Within SevenNet-l3i5+D3(BJ) (machine-learned potential), BiScO₃ (#160) is found to have an enthalpy of formation of -2.35 eV atom⁻¹.